formula  symmetry  functional  result
CuIrSiS4  Imma, orthorhombic  HSE06  theoretical smallest direct gap 2.06 eV; theoretical Eg^SOC 2.06 eV; theoretical lowest direct energy gap with spin–orbit effects 2.06 eV
sodium magnesium zinc antimonide (Na2MgZnSb2)  Ibam, orthorhombic  r2SCAN+rVV10 shifted to the HSE06 gap  long-wavelength refractive index 3.07; ε_inf 9.40; index of refraction n for 589 nm light 3.77; birefringence Δn at long wavelengths 0.206; birefringence value (Δn) at λ = 589 nm 0.546; threshold energy for direct absorption of 1 per micrometer 1.97 eV
Ca4RhAg intermetallic  P4/mmm, tetragonal  r²SCAN  theoretical band gap 0.00 eV
europium iridium boride (EuIr2B2)  Fddd, orthorhombic  r²SCAN  Eu magnetic moment 6.71 μ_B
Ti2Ni3Zn2 intermetallic  R-3m, rhombohedral  r²SCAN  ratio of absorption cross-section to particle volume for a small sphere suspended in water at wavelengths of 400 to 700 nm 12 μm²/μm³; ratio of absorption cross-section to particle volume for a small sphere suspended in water at wavelengths of 700 to 1350 nm 4.8 μm²/μm³
TiCoPtAl  F-43m  r²SCAN  per-atom electron population of the occupied Ti(3d) states 2.9; occupied Ti 3d band center relative to the Fermi level -2.74 eV; per-atom electron population of the occupied Co(3d) states 7.8; occupied Co 3d band center relative to the Fermi level -2.54 eV; per-atom electron population of the occupied Pt(5d) states 8.9; occupied Pt 5d band center relative to the Fermi level -4.84 eV
Sc2Cu intermetallic  Pnma, orthorhombic  r²SCAN  mean atoms-in-molecules (AIM) basin volume for Sc 13.5 Å3; mean atoms-in-molecules (AIM) basin volume for Cu 31.7 Å3
La6PdAl2 intermetallic  P-62m, hexagonal  r²SCAN  volume 30.5 Å³ per atom
cesium lutetium zinc selenide (CsLuZnSe3)  Cmcm, orthorhombic  r2SCAN+rVV10  me* (DOS) 0.79 m₀; conduction-band effective DOS at 300 K 1.8e+19 per cm³; E_CB2 − E_CB1 0.34 eV; valence-band hole effective mass 0.62 m₀; hole DOS effective mass 1.1 m₀; effective density of states for holes at T = 300 K 2.8e+19 per cm³
Co3RuIr12 intermetallic  P4/mmm, tetragonal  r²SCAN  volume 13.7 Å³ per atom
rhodium silicide (RhSi)  Pnma, orthorhombic  r²SCAN  interband contribution to ε2 at 0.5 eV 23; interband contribution to ε2 at 0.75 eV 12; interband contribution to ε2 at 1 eV 6.4; interband contribution to ε2 at 1.25 eV 5.8; interband contribution to ε2 at 1.5 eV 6.4; interband contribution to ε2 at 2 eV 11
Ca3Rh4In4 intermetallic  I-43m, cubic  r²SCAN  lightness (L*) 75; redness (a*) 5; b* value 1; C* value in CIELAB color space 5